Calculated properties

MnEuB4 (Cmmm) / DFT-r2SCAN / bulk modulus: 160 GPa